Computed values

m-hafnium(IV) oxide, Ti–Lu complex (Ti_Hf–Lu_Hf), charge +2, spin 3/2, about C1 symmetry, nucleus: O with 1 Ti at 2.12 Å and 2 Hf at 2.24 to 2.29 Å, with the most spin
functional: PBEsol on HSE06 geometries
isotropic hyperfine parameter a for ¹⁷O: -8.02 MHz
axial component of the ¹⁷O hyperfine tensor, (A∥ − A_iso)/2: -29.0 MHz
eQV_zz/h at the ¹⁷O nucleus: -8.81 MHz
Voronoi spin population of the atom: 0.615 electrons